HSE06 ΔSCF on r2SCAN+rVV10 geometries run on β-Si3N4(0001) slab terminated by 6.0 NH2 and 6.0 NH per square nanometer of surface, surface N atom (bonded to H and Si, and to Si of the adsorbate; donating an H bond to N; level with the adsorbate-free surface's top heavy atom) beside the adsorbed product of the step N-SiH2Cl* + N2H4 → N-SiH2(NHNH2)* + HCl (earlier: SiH2Cl2 binds at N-H and loses Cl as HCl), surface coverage 0.67 nm⁻² (remark: its lab check passed, but had no case like this; the product may have lower forms) finished: binding energy Eb of the nitrogen 1s level with respect to the vacuum level of the surface without adsorbates (calibrated to one measured line) = 401.49 eV, XPS chemical shift of N 1s from the substrate component = 1.06 eV